Calculations on ZnTiN2 [P-4m2] with r2SCAN yield a crystallographic density Dx of 4.92 g/cm³, an energy above the convex hull of competing phases of 22 meV atom⁻¹ and an E_coh of 4.98 eV/atom.
With r2SCAN+rVV10, we obtain for Pb2SbCl [P-6m2] a crystallographic density Dx of 7.44 g/cm³, an energy above the convex hull of competing phases of 27 meV atom⁻¹, an E_coh of 3.13 eV/atom and a Fermi-level density of states of 0.04 per eV per atom.
Calculations on NaAu2P [I4_1/amd] with r2SCAN+rVV10 (remark: without LO-TO splitting) yield a highest Γ-point phonon frequency of 383 1/cm.
With r2SCAN, we obtain for stannite Cu2ZnSiTe4 [I-42m] an electronic dielectric constant of 11.13.